First-principles data

Within PET-OMat-S (machine-learned potential), InIr4Y2Ge3 (space group P-4m2) is found to have a C44 of 34.00 GPa, a νH of 0.390, a longitudinal wave speed cL in a polycrystal of 4.106 km s⁻¹, a polycrystalline transverse sound velocity of 1.744 km s⁻¹ and a Debye temperature ΘD from the average sound velocity of 220.5 K.